First-principles data

hexagonal LiReN₂ (P6₃/mmc)
functional: a learned potential, on a structure that the potential relaxed and DFT didn't
volume by a learned potential, on a structure that it relaxed and DFT didn't: 9.09 Å³ per atom
formation energy by a learned potential, on a structure that it relaxed and DFT didn't: -0.483 eV per atom
energy above rivals by a learned potential, on a structure that it relaxed and DFT didn't: -137 meV per atom

rhombohedral Zr₃Ta₈C₇ (R3̄m), spin-unpolarized
functional: r2SCAN meta-GGA
energy of formation: -0.7 eV per atom

tetragonal NiSbO₄ (I4₁md)
functional: r2SCAN meta-GGA
largest atomic moment: 1.01 μB
magnetisation: 0.19 T
size of the spin polarisation at Fermi level: 100 %
lead of parallel spins over the best other order: 48 meV per magnetic atom

trigonal Pt₄Ge(101̄1) surface (P3m1)
functional: r²SCAN+rVV10
remark: perhaps lowered by a distortion
surface energy: 1.2 J/m²

Nb3Pd7Te2 (Immm)
functional: r2SCAN meta-GGA
volume: 19 Å³ per atom

monoclinic CaY₃CuAu₃Si₄ (C2/m)
functional: r2SCAN meta-GGA
volume: 20 Å³ per atom

rhombohedral NaCo₃Ge₄ (R3̄m)
functional: r2SCAN meta-GGA
shear modulus: 38 GPa
Young's modulus: 97 GPa

orthorhombic Ra₃ZnTe₄ (Pnma), neutral zinc vacancy defect (VZn), zinc-rich environment
functional: r²SCAN+rVV10
defect formation energy: 2.0 eV

CaTa2O6 (P-31m)
functional: r2SCAN meta-GGA
net moment: 0.0 μB per atom

monoclinic Fe₂Ni₃Al (C2/m), hydrogen interstitial (Hᵢ)
functional: r2SCAN meta-GGA
binding energy of one added H atom: -0.15 eV
volume that one added H atom takes up: 1.5 Å³
change of the cell's net moment with one H atom added: -0.57 μB
net moment lost on adding one H atom: 0.57 μB

rhombohedral K₂Sr₂Te₃ (R3̄m)
functional: G0W0@r²SCAN (with r²SCAN's spin-orbit coupling added)
theoretical least direct gap by G0W0 with spin-orbit coupling: 3.49 eV
theoretical excess of the least direct gap over the band gap by G0W0 with spin-orbit coupling: 0.01 eV

BiGaO3 (I4/m)
functional: r2SCAN meta-GGA
net moment: 0.0 μB per atom

trigonal CsB₄O₆ (P3̄)
functional: r2SCAN meta-GGA
theoretical least direct gap: 3.19 eV

monoclinic YMgAlGeO₆ (C2/c)
functional: HSE06 hybrid DFT
theoretical least direct gap: 5.48 eV
theoretical band gap with spin-orbit coupling: 5.48 eV

orthorhombic Sc₇GeS₅ (Cmcm)
functional: r²SCAN+rVV10
shear modulus: 56 GPa
Young's modulus: 142 GPa

tetragonal Rb₄SeS (P4/mmm)
functional: rev-vdW-DF2
density: 3.09 g/cm³
energy above competing phases: 3 meV/atom

Ba2HfTi4O7N2 (I4/mmm)
functional: r2SCAN meta-GGA
volume: 13 Å³ per atom

SrCaSb (I4/mmm)
functional: r²SCAN+rVV10
density: 4.05 g/cm³
energy above competing phases: -45 meV/atom
cohesive energy: 3.44 eV/atom

cubic In₂Ge₂O₇ (Fd3̄m)
functional: HSE06 hybrid DFT
theoretical least direct gap: 3.16 eV
theoretical band gap with spin-orbit coupling: 3.14 eV
measured: In2Ge2O7 (C2/m): band gap 4.43 eV

tetragonal PbSiO₄ (I4₁/amd)
functional: r2SCAN meta-GGA
density: 7.13 g/cm³
energy above competing phases: 131 meV/atom
cohesive energy: 5.00 eV/atom

BeZnSi2As4 (Pc), (010) surface
functional: r2SCAN meta-GGA
surface energy: 0.8 J/m²

MgAl2GeO6 (Imma)
functional: HSE06 hybrid DFT
energy of formation: -2.6 eV per atom

SnGe2Si (R3m)
functional: r2SCAN meta-GGA
volume: 25 Å³ per atom

trigonal Li₂Pt₆Ru₃IrO₁₂ (P312)
functional: r2SCAN meta-GGA
energy of formation: -0.9 eV per atom

CsCl-type RuSi (Pm3̄m)
functional: r²SCANh
volume: 12 Å³ per atom

monoclinic KNaGa₂Ti₄O₁₂ (P2₁/m)
functional: HSE06 with spin-orbit coupling
narrowing of HSE06's band gap by spin-orbit coupling: 0.00 eV

YBi15O24 (Pm)
functional: r2SCAN meta-GGA
volume: 17 Å³ per atom

cubic Hf₃Pd₃Sb₄ (I4̄3d)
functional: r2SCAN meta-GGA
density: 10.82 g/cm³
energy above competing phases: 91 meV/atom
cohesive energy: 4.79 eV/atom

trigonal Ta₄Pt₂C₃ (P3̄m1)
functional: r2SCAN meta-GGA
density: 16.21 g/cm³
energy above competing phases: 106 meV/atom
cohesive energy: 7.92 eV/atom
states at Fermi level: 0.37 per eV per atom

tetragonal ThCoGa (P4/nmm)
functional: r2SCAN meta-GGA
shear modulus: 35 GPa
Young's modulus: 91 GPa

Zn6CF16 (I-43m)
functional: r2SCAN meta-GGA
volume: 23 Å³ per atom

trigonal ZnTaAsO₆ (P312)
functional: r2SCAN meta-GGA
volume: 11 Å³ per atom